According to DFT (r2SCAN), Si substituting for Al at the Σ11 (113)[1-10] symmetric tilt grain boundary in L12 Al3Sc (0.9 solute atoms per nm²) has a min. Si-Al interatomic distance, d$_{min}$ of 2.79 Å, a min. Si-Sc interatomic distance, d$_{min}$ of 2.80 Å, a QTAIM (Bader) atomic charge of the Si solute of -1.69 e and a normal expansion relative to the clean grain boundary of -0.01 Å.